{"compound": "WMoP₂Cl₂", "space_group": "P-6m2", "method": "DFT (LDA)", "remark": "doubtful: it includes the strain energy of another functional's geometry", "formation energy [eV per atom]": -0.2}
{"compound": "Sc₂In₂AlN₅", "space_group": "R3m", "method": "DFT (LDA)", "formation energy [eV per atom]": -1.2}
{"compound": "K₃Ta₂NbO₉", "space_group": "P4/mmm", "method": "DFT-PBEsol", "formation energy [eV per atom]": -2.7}
{"compound": "RuCo₂Si₆", "space_group": "P-3m1", "method": "DFT (LDA)", "formation energy [eV per atom]": -0.5}
{"compound": "BaLaRu₂O₆", "space_group": "Fm-3m", "method": "DFT-PBEsol", "remark": "doubtful: it includes the strain energy of another functional's geometry", "formation energy [eV per atom]": -1.9}
{"compound": "TaHfS2Se2", "space_group": "P-6m2", "method": "rev-vdW-DF2", "formation energy [eV per atom]": -1.1}
{"compound": "ReSeTe", "space_group": "P-6m2", "method": "DFT-PBE", "remark": "doubtful: it includes the strain energy of another functional's geometry", "formation energy [eV per atom]": 0.1}
{"compound": "MgCu₂O₄", "space_group": "Fd-3m", "method": "DFT (LDA)", "remark": "doubtful", "formation energy [eV per atom]": -1.2}